* GeSi3C3Sn (P3m1): PET-OMAD-S (machine-learned potential) K_0 138 GPa